First-principles data

Sr2ZnSeO6 (Fm-3m) by BLYP+D3(BJ) → enthalpy of formation -1.91 eV atom⁻¹
orthorhombic bismuth metasilicate (Cmc2₁), Sb-on-Si substitution, sublattice concentration 1/4 by TASK → net magnetic moment of the simulation cell (spin only) 0.996 μB, maximum local spin moment 0.228 μB
Ti₅Nb₂(001) surface (C2/c), 10.7 Å thick film by DFT-HSE06 (remark: doubtful: the cells may differ in a second way, such as a distortion that only some of them made, so their differences needn't come from the stated change) → workfunction 3.54 eV
Zr₂Pt₂GaSb (Fdd2), Bi-on-Sb substitution, sublattice concentration 1/4 by DFT-r2SCAN → calculated widest DOS gap near the Fermi level EF 1.181 eV, calculated gap between the highest occupied and lowest unoccupied levels 1.181 eV